Computed values

| compound | space group | system | functional | result |
|---|---|---|---|---|
| wurtzite-kesterite Cu2ZnSiS4 | - | - | the study of doping limits (r²SCAN+rVV10, against HSE06's band edges) | n-type doping limit below the CBM 1.706 eV; p-type doping limit above the VBM 0.29 eV |
| iron germanide FeGe2 | I4/mcm | (1 1 0) slab | RPBE | E_ad of H using RPBE -0.147 eV |